DFT results

1. pair of neutral Te and Hg atoms in vacuum, lowest-energy electronic solution found, interaction potential in units of the bare nucleus–nucleus Coulomb energy: scalar-relativistic r2SCAN (remark: not checked against measurements) screening function at r = 2.6 Å -1.14e-05
2. dissociation of gaseous IrI(CO) into IrI and CO: ωB97M-V//ωB97X-D3(BJ) (remark: not checked against measurements; a ground state's spin is unsure) bond cleavage energy at 0 K 2.24 eV
3. hydroxyl-terminated MgO(111) with 13.1 bridging OH groups per square nanometer, surface O atom (bonded to 3 Mg, and to Hf of the adsorbate; 0.1 Å above the adsorbate-free surface's top heavy atom) beside the adsorbed product of the step O-H* + Hf(NMe2)4 → O-Hf(NMe2)3* + HNMe2, surface coverage 1.09 nm⁻²: r2SCAN+rVV10 (remark: the product may have lower forms) minimum bond distance r_min(O–Mg) 2.02 Å, length of the longest oxygen–magnesium bond 2.06 Å, O–Hf bond length to the adsorbate 1.99 Å
4. Si in Fd-3m, #227, (100) cleavage through a layer of substitutional Ge on Si sites, germanium sheet concentration 1.69/nm², equivalent to 1 in every 4 primitive planar cells, neutral supercell, split at an interlayer distance of 1.36 Å and then relaxed, Ge on the exposed face: DFT (r2SCAN) QTAIM atomic charge q(Ge) -0.02 e, closest Ge-Si contact 2.453 Å, signed perpendicular distance Δz of Ge above the outermost atom of the host 0.20 Å
5. the transition state of the gas-phase abstraction Co(tmeda)Cl2 + H → Co(CH3N(CH3)CH2CHN(CH3)CH3)Cl2 + H2, triplet path; tmeda: tetramethylethylenediamine: ωB97X-D3(BJ) (remark: spin-contaminated) length of the C-H bond being cleaved 1.42 Å, Mayer bond order (MBO) of the C–H bond being broken 0.43, length of the forming H–H bond 0.99 Å, Mayer bond order of the nascent H–H bond 0.46
6. the aqueous cleavage of the Si-Si bond of SiH(SiH3)2-SiH3 (a cluster model of silicon) by HF with acetic acid, 3 further explicit waters, etchant at 1 mol/L, its parts already together, associative path: LC-ωPBE-D3(BJ)/SMD//B3LYP-D4 (remark: this method missed its lab check) reactant-complex free energy at 25 °C, referenced to the free reactants 30.6 kJ mol⁻¹, free energy of TS1 with respect to the isolated reactants at 25 °C (Si–F formation with 3 H transfers) 99.6 kJ mol⁻¹, Gibbs energy of the addition intermediate at 25 °C measured from the isolated reactants 91.0 kJ mol⁻¹, free energy of the second transition state (Si–Si bond breaking with hydrogen transfer) with respect to the isolated reactants at 25 °C 137.6 kJ mol⁻¹, ΔGPC relative to isolated reactants (T = 25 °C) -28.8 kJ mol⁻¹
7. amorphous 2:1:2 indium-gallium-zinc oxide, O atom (bonded to 2 Ga and 2 Zn; 3.65 Å from the defect) at interstitial H (charge +1; as a hydroxyl; nearest metals Ga at 2.3 Å, Zn at 2.5 Å, In at 2.5 Å, Ga at 2.6 Å and Zn at 2.9 Å): HSE06 on r2SCAN geometries (remark: such values missed their lab check; a learned potential made the glass) C_Q(¹⁷O) 3.97 MHz
8. pristine Ru(0001), reaction Ru(chd)(CO)3 → C9H7O3Ru* + H* (by C-H scission; Ru(chd)(CO)3 = tricarbonyl(1,3-cyclohexadiene)ruthenium) at a full inhibitor layer of butanal (bound by butanal → C4H7O* + ½ H2; 3.8 per nm²), A = 1.57 nm² per cell: r2SCAN+rVV10 (remark: the inhibitors move aside, over an unknown barrier) Bader net atomic charge of the reacting Ru at the saddle point 0.08 e, Bader net atomic charge of the reacting C at the saddle point -0.10 e, Bader net atomic charge of the reacting H at the saddle point -0.12 e
9. indium gallium zinc oxide InGaZnO4 in P2/m, #10, H in an interstitial position (H_i), host with row-type Ga–Zn order, defect in charge state q = +1: DFT (r2SCAN) ⟨q_Bader⟩ over 2 O atoms at 3.5 Å from the defect centre -1.30 e, ⟨q_Bader⟩ over 7 O atoms at 3.6 Å from the defect centre -1.30 e, q_Bader(Ga) for one atom 3.6 Å from the defect center 1.90 e
10. amorphous 1:2:1 indium-gallium-zinc oxide, Ga atom (bonded to 4 O and 1 H; to 5 O without the defect; 2.06 Å from the defect) at interstitial H (charge -1; as H on metal; nearest metals Zn at 1.5 Å, Ga at 2.1 Å, In at 3.3 Å, Zn at 3.4 Å and Ga at 3.5 Å): HSE06 on r2SCAN geometries (remark: such values missed their lab check; a learned potential made the glass; usually not the lowest form at this charge; includes a lasting rearrangement of the glass) ⁷¹Ga quadrupole coupling constant (C_Q) -11.3 MHz
11. gas-phase dissociative ionization e⁻ + AlMe2(nBu) → AlMe2 + nBu⁺ (rearranged) + 2 e⁻: B2GP-PLYP-D3(BJ)//ωB97X-D3(BJ) (remark: not checked against measurements) thermochemical threshold at 0 K 10.32 eV
12. gaseous TaF2, name: tantalum difluoride: ωB97M-V//ωB97X-D3(BJ) (remark: not checked against measurements; a ground state's spin is unsure) IE_v 8.45 eV, adiabatic ionisation potential (AIP) 7.99 eV, vertical electron affinity 1.51 eV, adiabatic electron affinity EA_ad 1.52 eV, vertical detachment energy (VDE) of the anion 1.57 eV
13. α-AlF3(01-12) carrying one AlF3 adspecies, ligand transfer F* + HCl → Cl* + HF, which hands Cl to the added Al atom (originally bonded to 5 F), surface area of 1.92 nm² per cell: r2SCAN+rVV10 QTAIM charge of the reacting Al atom in the transition state 2.63 e, QTAIM charge of the reacting F atom in the transition state -0.78 e, QTAIM charge of the reacting H atom in the transition state 0.58 e, QTAIM charge of the reacting Cl atom in the transition state -0.63 e
14. a C vacancy near the interface of SiO2 on 4H-SiC(11-20), 0.8 Å into the 4H-SiC from interface 2, at a site bonded to 1 O + 3 Si: hybrid DFT (HSE06) (remark: one site in one model; not converged with the cell's size; a charge may be bound only by the small cell; an unsure charge correction; this method missed its lab check) optical charge-transition level from charge -3 to -4, relative to the 4H-SiC VBM 3.50 eV, structural relaxation energy after vertical charging, q = -3 to q = -4 0.37 eV, optical charge-transition level from charge -4 to -3, relative to the 4H-SiC VBM 2.51 eV, structural relaxation energy after vertical charging, q = -4 to q = -3 0.62 eV, ΔQ (-3/-4) 1.9 amu^½ Å
15. pair of neutral Al and Se atoms in vacuum, pair energy minus the sum of the isolated-atom energies, lowest state found: scalar-relativistic r2SCAN (remark: not checked against measurements) E_int at R = 1.2 Å 33.09 eV, E_int at R = 1.3 Å 21.19 eV, E_int at R = 1.4 Å 12.66 eV, E_int at R = 1.5 Å 6.631 eV, E_int at R = 1.6 Å 2.467 eV, E_int at R = 1.8 Å -2.093 eV
16. AlMe3 adsorbed on bare WC(0001), ending in W, associative (non-dissociative) adsorption at 1.14 nm⁻²: rev-vdW-DF2 (remark: the same calculation in r2SCAN+rVV10 missed its lab check; counts from the monomer, though the vapour can be largely dimers; at best metastable, as a reacted form is lower in r2SCAN+rVV10) E_slab+ads − E_slab − E_ads,free -2.14 eV